First-principles data

According to r²SCAN+rVV10, AuAl2TiS5 (space group Pc) has a density of 4.41 g/cm³, an energy above competing phases of 43 meV/atom, a cohesive energy of 4.67 eV/atom and a states at Fermi level of 0.13 per eV per atom.
According to r²SCAN+rVV10, Cu4CrSe5 (space group P-3m1) has a density of 5.97 g/cm³, an energy above competing phases of 38 meV/atom, a cohesive energy of 3.71 eV/atom and a states at Fermi level of 0.55 per eV per atom.
According to r²SCAN+rVV10, SrY2Te4 (space group C2/m) has a density of 5.05 g/cm³, an energy above competing phases of 9 meV/atom and a cohesive energy of 4.73 eV/atom.
According to r²SCAN+rVV10, MoMn3As3 (space group Cm) has a density of 6.94 g/cm³, an energy above competing phases of 28 meV/atom, a cohesive energy of 4.02 eV/atom and a states at Fermi level of 0.32 per eV per atom.
According to r²SCAN, Nb4Rh3B6 (space group Cc) has a density of 8.55 g/cm³, a cohesive energy of 6.74 eV/atom and a states at Fermi level of 0.541 per eV per atom.
At the r²SCAN level, Cu2Ru2O5 (space group Pna21) shows a density of 7.22 g/cm³, an energy above competing phases of 171 meV/atom, a cohesive energy of 4.64 eV/atom and a states at Fermi level of 0.11 per eV per atom.
According to r²SCAN, Sc3O5 (space group P1) has a density of 3.69 g/cm³, an energy above competing phases of 109 meV/atom and a cohesive energy of 6.79 eV/atom.
According to r²SCAN, BaYO(BO3) (space group C2) has a density of 4.88 g/cm³, an energy above competing phases of 89 meV/atom and a cohesive energy of 6.63 eV/atom.
According to r²SCAN, HfO2 (space group P42/nmc) has a density of 10.50 g/cm³ and a cohesive energy of 7.77 eV/atom. In the lab, HfO2 (phase not stated) shows a density of 10.108 g/cm³ (X-ray diffraction) and a cohesive energy of 7.815 eV per atom (heats of formation).
According to r²SCAN, Sr4CaSi2 (space group P21/m) has a density of 3.02 g/cm³, an energy above competing phases of 31 meV/atom, a cohesive energy of 3.06 eV/atom and a states at Fermi level of 0.13 per eV per atom.
According to r²SCAN, CaNiN2 (space group Pccm) has a density of 2.90 g/cm³, an energy above competing phases of 34 meV/atom, a cohesive energy of 4.62 eV/atom and a states at Fermi level of 0.08 per eV per atom.
At the r²SCAN+rVV10 level, Au2(O2)F6 (space group C2) shows a density of 5.87 g/cm³, an energy above competing phases of 19 meV/atom and a cohesive energy of 2.78 eV/atom.
At the r²SCAN level, Ir2PdGe (space group Pmc21) shows a density of 15.82 g/cm³, an energy above competing phases of 68 meV/atom, a cohesive energy of 5.77 eV/atom and a states at Fermi level of 0.59 per eV per atom.
At the r²SCAN+rVV10 level, Sn3SbAs (space group C2/m) shows a density of 6.94 g/cm³, a cohesive energy of 3.25 eV/atom and a states at Fermi level of 0.381 per eV per atom.
According to r²SCAN, L12 Fe3Ga has a density of 8.16 g/cm³, an energy above competing phases of -26 meV/atom, a cohesive energy of 4.33 eV/atom and a states at Fermi level of 0.39 per eV per atom.
According to r²SCAN, La2MoO6 (space group P21/c) has a density of 6.83 g/cm³, an energy above competing phases of 102 meV/atom and a cohesive energy of 6.47 eV/atom.
According to r²SCAN+rVV10, SrPt3Se4 (space group Pm-3n) has a density of 9.57 g/cm³, an energy above competing phases of 124 meV/atom, a cohesive energy of 4.65 eV/atom and a states at Fermi level of 0.04 per eV per atom.
According to r²SCAN, CrRhSn2 (space group Amm2) has a density of 8.45 g/cm³, an energy above competing phases of 42 meV/atom, a cohesive energy of 4.13 eV/atom and a states at Fermi level of 0.36 per eV per atom.
At the r²SCAN+rVV10 level, VMoS4F (space group P1) shows a density of 3.98 g/cm³, an energy above competing phases of 72 meV/atom, a cohesive energy of 4.74 eV/atom and a states at Fermi level of 0.19 per eV per atom.
At the r²SCAN+rVV10 level, Mg4BAsSe4 (space group P4/mmm) shows a density of 4.24 g/cm³, an energy above competing phases of 131 meV/atom, a cohesive energy of 3.82 eV/atom and a states at Fermi level of 0.04 per eV per atom.
According to r²SCAN, Li3In2Se4F (space group Cmc21) has a density of 4.22 g/cm³, an energy above competing phases of 30 meV/atom and a cohesive energy of 3.50 eV/atom.
At the r²SCAN level, PdSi6 (space group R-3m) shows a density of 3.37 g/cm³, an energy above competing phases of 46 meV/atom, a cohesive energy of 4.69 eV/atom and a states at Fermi level of 0.11 per eV per atom.
At the r²SCAN+rVV10 level, BiAs (space group C2/m) shows a density of 8.25 g/cm³, an energy above competing phases of 54 meV/atom, a cohesive energy of 2.78 eV/atom and a states at Fermi level of 0.11 per eV per atom.
At the r²SCAN level, LiBe4H3(BH4)6 (space group P42) shows a density of 0.55 g/cm³, an energy above competing phases of 34 meV/atom and a cohesive energy of 3.21 eV/atom.
At the r²SCAN+rVV10 level, NbPTe3Se (space group P2) shows a density of 6.25 g/cm³, an energy above competing phases of 74 meV/atom, a cohesive energy of 3.80 eV/atom and a states at Fermi level of 0.24 per eV per atom.
At the r²SCAN+U level, MnGeBO5 (space group P-1) shows a density of 4.87 g/cm³ and an energy above competing phases of 76 meV/atom.
According to r²SCAN+rVV10, NdMgTe3 (space group Pbcm) (spin-restricted) has a density of 6.25 g/cm³ and a states at Fermi level of 0.103 per eV per atom.
According to r²SCAN+rVV10, OsSb2O7 (space group C2/c) has a density of 8.10 g/cm³, an energy above competing phases of 4 meV/atom and a cohesive energy of 4.80 eV/atom.
At the r²SCAN+rVV10 level, VSnAs2 (space group P63/mmc) shows a density of 6.76 g/cm³, an energy above competing phases of 247 meV/atom, a cohesive energy of 3.77 eV/atom and a states at Fermi level of 0.33 per eV per atom.
According to r²SCAN, Zn3N2 (space group Ia-3) (spin-restricted) has a density of 6.49 g/cm³ and a cohesive energy of 2.83 eV/atom. Experimentally, Zn3N2 (cubic D5_3 type, Ia-3) has a density of 6.22 g/cm³.
According to r²SCAN, NaAg(NO3)F (space group P212121) has a density of 3.80 g/cm³, an energy above competing phases of 27 meV/atom and a cohesive energy of 3.62 eV/atom.
According to r²SCAN+rVV10, SnMo2Se5 (space group P-1) has a density of 6.48 g/cm³, an energy above competing phases of 17 meV/atom and a cohesive energy of 4.29 eV/atom.